compound; space group; theory; result
MnSc14HfO24; P-1, no. 2; DFT (r2SCAN); "density 4.33 g/cm³; energy above competing phases 11 meV/atom; cohesive energy 7.10 eV/atom"
Bi2Se2S; Pnma, no. 62; r²SCAN+D4; "density 7.25 g/cm³; energy above competing phases 13 meV/atom"